Calculated properties

Compound; System; Functional; Average distance from the Zn adatom to its bonded host neighbors [angstrom]; Mean zinc–host bond length with zinc in the outermost layer [angstrom]
clean GaN(11-20); reaction Zn (adatom) + Ga (top layer) → Zn (top layer) + Ga (adatom) (incorporation of an adatom), 1.14 nm² cell; r2SCAN+rVV10; 2.47; 1.95